DFT results

SrCaSi(100) on BeSiN2(010)
functional: r2SCAN+rVV10 with HSE06 band edges
valence band offset ΔEv (positive if lower in the substrate): 2.87 eV
conduction band offset ΔEc (positive if lower in the substrate): -2.79 eV

Fm-3m Cs2PtCl6(111) on P63mc InN(0001)A
functional: r2SCAN+rVV10 with HSE06 band edges
valence band offset ΔEv (positive if lower in the substrate): -0.288 eV
conduction band offset ΔEc (positive if lower in the substrate): 2.18 eV

Cmc21 Al4CO4(010) on F-43m InP(100)
functional: r2SCAN+rVV10 with HSE06 band edges
valence band offset ΔEv (positive if lower in the substrate): -2.10 eV
conduction band offset ΔEc (positive if lower in the substrate): 1.72 eV

SrTiO3(100) on Bi2In4S9(001), coincidence cell 4
functional: r2SCAN+rVV10 with HSE06 band edges
valence band offset ΔEv (positive if lower in the substrate): -1.17 eV
conduction band offset ΔEc (positive if lower in the substrate): -0.137 eV

hexagonal BN(0001) on hexagonal CdS(11-20)
functional: r2SCAN+rVV10 with HSE06 band edges
valence band offset ΔEv (positive if lower in the substrate): -0.538 eV
conduction band offset ΔEc (positive if lower in the substrate): 2.79 eV

RbH(100) on Ca4Al6O13(100)
functional: r2SCAN+rVV10 with HSE06 band edges
valence band offset ΔEv (positive if lower in the substrate): 2.24 eV
conduction band offset ΔEc (positive if lower in the substrate): 0.547 eV

tetragonal BaTiO3(100) on PdSe2(001)
functional: r2SCAN+rVV10 with HSE06 band edges
valence band offset ΔEv (positive if lower in the substrate): -1.90 eV

AlSb(110) on In6S7(100)
functional: r2SCAN+rVV10 with HSE06 band edges
valence band offset ΔEv (positive if lower in the substrate): -0.176 eV
conduction band offset ΔEc (positive if lower in the substrate): 0.674 eV

PtS(101) on SnO2(100), coincidence cell 2
functional: r2SCAN+rVV10 with HSE06 band edges
valence band offset ΔEv (positive if lower in the substrate): 2.51 eV
conduction band offset ΔEc (positive if lower in the substrate): 1.22 eV

AlInP2(001) [zincblende (100)] on tetragonal ZrO2(001)
functional: r2SCAN+rVV10 with HSE06 band edges
valence band offset ΔEv (positive if lower in the substrate): 3.70 eV
conduction band offset ΔEc (positive if lower in the substrate): 0.192 eV

LiC(011) on CuGaS2(110)
functional: r2SCAN+rVV10 with HSE06 band edges
valence band offset ΔEv (positive if lower in the substrate): -2.48 eV
conduction band offset ΔEc (positive if lower in the substrate): -0.0208 eV

cubic PbTiO3(100) on SnO(001)
functional: r2SCAN+rVV10 with HSE06 band edges
valence band offset ΔEv (positive if lower in the substrate): -1.15 eV
conduction band offset ΔEc (positive if lower in the substrate): 1.32 eV